Computed values

Within r²SCAN, the 193Ir Mössbauer spectrum of Na6IrO6 (sodium iridium oxide) [#148] is found to have a δIS (Ir, rel. to Ir metal) of 0.81 mm/s.
Within r²SCAN, the 193Ir Mössbauer spectrum of InIrSe3 (indium iridium selenide) [#12] is found to have a δIS (Ir, rel. to Ir metal) of -1.01 mm/s.
Within r²SCAN, the 193Ir Mössbauer spectrum of intermetallic ZrIrPdCu [#47] is found to have a δIS (Ir, rel. to Ir metal) of 0.65 mm/s.
Within r²SCAN, the 193Ir Mössbauer spectrum of intermetallic La12Ir6In [#204] is found to have a δIS (Ir, rel. to Ir metal) of 2.58 mm/s.